DFT results

crystal	space group	case	functional	remark	result
alpha-quartz SiO2	P3_221, trigonal	Zr-for-Si substitution complexed with an As-for-Si substitution, charge +1, atom: O with 1 As at 1.66 Å and 1 Zr at 2.02 Å, 1.7 Å from the defect	HSE06 ΔSCF on r²SCAN geometries	such values missed their lab check	core-level O 1s binding-energy shift (relative to the perfect crystal) 1.28 eV
reaction PF3(a) → PF2(a) + F(a) on IrSi(011), Si termination, b < a < c axis convention	-	-	harmonic transition-state theory on r²SCAN+rVV10//rev-vdW-DF2	the same calculation in rev-vdW-DF2 missed its lab check on barriers	log10 of the forward rate constant in s⁻¹ (200 °C) 7.7; log10 of the forward rate constant in s⁻¹ (300 °C) 8.4; log10 of the forward rate constant in s⁻¹ (400 °C) 9.0; log10 of the backward rate constant in s⁻¹ (300 °C, per site at unit coverages) -2.4; log10 of the reaction probability per collision from the gas (300 °C) 0.0
amorphous In-Ga-Zn-O (In:Ga:Zn = 3:1:1)	-	In atom (with a share of the trapped electrons; neighbours O at 2.15, 2.15 and 2.38 Å; nearest metal In at 3.22 Å; 2.46 Å from the defect) at an O vacancy holding one H (charge -1; as H on metal; the missing O was bonded to 2 In and 1 Ga; nearest metals Ga at 1.9 Å, In at 2.2 Å, In at 2.5 Å, In at 3.5 Å and In at 3.7 Å)	LAK on r²SCAN geometries	such values missed their lab check, which had only other elements; a learned potential made the glass; it may ionize in a larger cell; metals trap two of the electrons, and in HSE06 such forms are almost never as stable as charge +1; the sign means little, as η is near 1	quadrupole coupling C_Q of ¹¹⁵In -291 MHz; field-gradient asymmetry η 0.94
CH3* → CH2* + H* on CH3-precovered Mo(110) (7.1 CH3/nm²)	-	in-plane cell area 1.12 nm²	RPBE//rev-vdW-DF2	the layer rearranges into a higher form than its reference, and a lower one may exist	reverse activation barrier from the separately adsorbed products 0.89 eV
Ti on W's site beside an adatom of H in free-standing monolayer 2H-WS2	-	-	dielectric-dependent range-separated hybrid r²SCAN	-	most stable charge with Fermi level in mid gap -1 e; highest stable charge 1 e; lowest stable charge -1 e
hydroxylated monoclinic ZrO2(-111), with 4.5 bridging OH per nm², carrying the product of O-H* + MoO2Cl2 → O-MoO2Cl* + HCl	-	reaction MoO2Cl* + H2 → (MoO2Cl·H2)* (with its H-H bond parted), 1.33 nm² slab cell, gas phase at 10 Pa	transition-state theory on rev-vdW-DF2//r²SCAN+rVV10	not checked against measurements; a structure isn't fully relaxed; the precursor's own reaction is doubtful; the product can fall back, so it assumes a further step that takes 1 s; with estimated vibrations	log10 of the net rate per site in s⁻¹, ignoring competing reactions (150 °C) -18.8; log10 of the net rate per site in s⁻¹, ignoring competing reactions (250 °C) -15.9; log10 of the net rate per site in s⁻¹, ignoring competing reactions (350 °C) -15.2; log10 of the net rate per site in s⁻¹, ignoring competing reactions (450 °C) -14.7
alpha-Al2O3	-	vacancy on the Al sublattice, N↑ − N↓ equivalent to 1 μB at q = -2 and 0 μB at q = -3	DD-r²SCAN	from an extrapolated curve; such barriers missed their lab check, and real ones can be far lower	classical capture barrier from the configuration-coordinate curves (hole capture at charge -3) 0.39 eV
the gas-phase dissociative electron attachment e⁻ + Mo(C6H6)(CO)3 → Mo(CO)3⁻ + C6H6	-	-	PBE0-D3(BJ)//ωB97X-D3(BJ)	not checked against measurements	thermochemical threshold energy at 0 K 1.28 eV